[DFT (r2SCAN)] AlN, layered hexagonal, buckling suppressed by constraint, Hf dopant on 6.25% and compensating V_cation on 2.08% of cation sites, on a wurtzite-phase (0001) template at 0% epitaxial strain, single quasirandom Al44Hf3N48 supercell (remark: not checked against measurements): energy relative to the wurtzite film = 358.3 meV per formula unit
[DFT (PBEsol)] (Mg, Ti) co-doped layered hexagonal GaN with 16.7% Mg and 16.7% Ti on the cation sites, layers held flat, on a wurtzite-phase (0001) template at 0% epitaxial strain, single quasirandom Ga32Mg8Ti8N48 supercell (remark: not checked against measurements): energy relative to the wurtzite film = 351.6 meV per formula unit
[DFT (LDA)] layered hexagonal (held flat) GaN with Mg on 8.33% of the cation sites and Ti on 8.33% of the cation sites, clamped to the wurtzite phase's (0001) plane at 0% biaxial strain, one quasi-random Ga40Mg4Ti4N48 cell (remark: not checked against measurements): energy relative to the wurtzite film = 450.7 meV per formula unit
[DFT (r2SCAN)] ZnO:Ca (8.33 cat%), layered hexagonal structure with the layers fixed flat, on a wurtzite-phase (0001) template at 0% epitaxial strain, single quasirandom Zn44Ca4O48 supercell (remark: not checked against measurements): energy relative to the wurtzite film = 217.6 meV per formula unit